{"formula": "monoclinic HfZrCN", "sg": "Cm, No. 8", "case": "[100] axis strained uniaxially by +0.8%", "xc": "PET-OMAD-S (machine-learned potential)", "E_strained − E_unstrained [meV atom⁻¹]": 0.790, "uniaxial tensile stress (negative in compression) [GPa]": 2.643}
{"formula": "monoclinic GeSi2", "sg": "Cm, No. 8", "case": "ε_biax = -0.75% in the (001) plane", "xc": "GFN1-xTB (tight binding)", "E_strained − E_unstrained [meV atom⁻¹]": 1.095, "avg. in-plane stress (+ = tension) [GPa]": -1.025}
{"formula": "tetragonal ordered Mg0.5Zn0.5O", "sg": "P-4m2, No. 115", "case": "biaxially strained by +2% in the (001) plane, cell otherwise fixed", "xc": "GGA-PBE", "E_strained − E_unstrained [meV atom⁻¹]": 7.436, "avg. in-plane stress (+ = tension) [GPa]": 4.871}
{"formula": "corundum V2O3", "sg": "R-3c", "case": "+1.5% shear strain between [11-20] and [1-100]", "xc": "PET-OMat-S (machine-learned potential)", "E_strained − E_unstrained [meV atom⁻¹]": 0.410, "shearing stress (τ) [GPa]": 0.878}
{"formula": "tetragonal RuNiAl2", "sg": "P4/mmm, No. 123", "case": "biaxially strained by +2% in the (110) plane, cell otherwise fixed", "xc": "PET-MAD-S 1.6 (machine-learned potential)", "E_strained − E_unstrained [meV atom⁻¹]": 12.98, "avg. in-plane stress (+ = tension) [GPa]": 7.879}
{"formula": "orthorhombic Ti3Mo3Al4", "sg": "Amm2, No. 38", "case": "+3.38% shear deformation between [001] and [100]", "xc": "MACE-MPA-0 (machine-learned potential)", "E_strained − E_unstrained [meV atom⁻¹]": 5.204, "shearing stress (τ) [GPa]": 3.106}
{"formula": "BiSbSe2Te", "case": "sheet, +2% biaxial strain in its plane", "xc": "PET-OMat-S (machine-learned potential)", "E_strained − E_unstrained [meV atom⁻¹]": 5.430, "mean in-plane stress (σxx + σyy)/2 (negative in compression) [N/m]": 1.357}
{"formula": "tetragonal ordered CdS0.5Se0.5", "sg": "P-4m2, No. 115", "case": "ε_biax = +3% in the (001) plane", "xc": "GGA-PBEsol", "E_strained − E_unstrained [meV atom⁻¹]": 6.025, "avg. in-plane stress (+ = tension) [GPa]": 1.248}
{"formula": "orthorhombic SiO2", "sg": "Pccn, No. 56", "case": "ε_biax = +1% in the (100) plane", "xc": "non-SCC DFTB (tight binding)", "E_strained − E_unstrained [meV atom⁻¹]": 1.661, "avg. in-plane stress (+ = tension) [GPa]": 2.043}
{"formula": "rhombohedral SnGe2N4", "sg": "R3m, No. 160", "case": "ε_biax = +0.8% in the (0001) plane", "xc": "PET-MAD-S 1.6 (machine-learned potential)", "E_strained − E_unstrained [meV atom⁻¹]": 2.115, "avg. in-plane stress (+ = tension) [GPa]": 3.813}
{"formula": "orthorhombic Ag3Sb", "sg": "Pmm2, No. 25", "case": "ε_biax = +0.5% in the (001) plane", "xc": "PET-OMAD-S (machine-learned potential)", "E_strained − E_unstrained [meV atom⁻¹]": 0.227, "avg. in-plane stress (+ = tension) [GPa]": 0.382}
{"formula": "trigonal ordered CdS0.25Se0.5Te0.25", "sg": "P3m1, No. 156", "case": "ε_biax = +2% in the (0001) plane", "xc": "Stillinger-Weber (force field)", "E_strained − E_unstrained [meV atom⁻¹]": 7.143, "avg. in-plane stress (+ = tension) [GPa]": 1.971}
{"formula": "triclinic BaPb2As2O8", "sg": "P1, No. 1", "case": "biaxially strained by +2% in the (010) plane, cell otherwise fixed", "xc": "SevenNet-l3i5 (machine-learned potential)", "E_strained − E_unstrained [meV atom⁻¹]": 4.485, "avg. in-plane stress (+ = tension) [GPa]": 2.048}
{"formula": "tetragonal PbSn2O3", "sg": "P4/nmm, No. 129", "case": "[001] axis strained uniaxially by +0.75%", "xc": "LDA", "E_strained − E_unstrained [meV atom⁻¹]": 0.096, "uniaxial tensile stress (negative in compression) [GPa]": 0.232}
{"formula": "trigonal ordered CuIn0.5Ga0.5O2", "sg": "P-3m1, No. 164", "case": "ε_biax = -1.2% in the (0001) plane", "xc": "MACE-MPA-0+D3(BJ) (machine-learned potential)", "E_strained − E_unstrained [meV atom⁻¹]": 2.336, "avg. in-plane stress (+ = tension) [GPa]": -2.483}
{"formula": "chalcopyrite CdGeAs2", "case": "biaxially strained by +1.5% in the (001) plane, cell otherwise fixed", "xc": "GGA-PBEsol", "E_strained − E_unstrained [meV atom⁻¹]": 4.473, "avg. in-plane stress (+ = tension) [GPa]": 1.935}